Computed values

In4NP3 in Pmm2, #25, neutral point defect N_P (site 2 of 2), 32-atom cell by HSE06 -> computed gap between the highest occupied and lowest unoccupied levels 0.035 eV
ilmenite CdSnO3, point defect Gd_Cd, 1 in 8 by DD-PBE0 -> computed gap between the highest occupied and lowest unoccupied levels 0.000 eV
Cu3PS2Se2 in Pmn2_1, #31, point defect Bi_Se (site 1 of 2), 1 in 8 by PBEsol+D3(BJ) (remark: doubtful: the moment doesn't fit the electron count, so bands are partly filled on this k-mesh) -> computed gap between the highest occupied and lowest unoccupied levels 0.000 eV
In4Al3As4Sb3 in Cm, #8, neutral point defect V_In (next to 3 As and 1 Sb), 42-atom cell by rMS-RPBEl -> computed gap between the highest occupied and lowest unoccupied levels 0.000 eV
Sr2TiO3F2 in P4/nmm, #129, substitutional vanadium on the Ti site, 12.5% V by r2SCAN -> computed gap between the highest occupied and lowest unoccupied levels 1.031 eV
ordered YIn0.5Al0.5N2 in Pm, #6, neutral point defect V_In, 32-atom cell by HSE06 -> computed gap between the highest occupied and lowest unoccupied levels 0.958 eV, total spin magnetic moment of the cell 3 Bohr magnetons, maximum local spin moment 0.649 Bohr magnetons
Cd7S2Se3Te2 in Cm, #8, point defect Bi_Te (site 1 of 2), 1 in 6 by HSE06 -> computed gap between the highest occupied and lowest unoccupied levels 0.000 eV
HfSe3 in P2_1/m, #11, point defect W_Se (site 1 of 3), 1 in 24 by HSE06+D3(BJ) -> computed gap between the highest occupied and lowest unoccupied levels 0.000 eV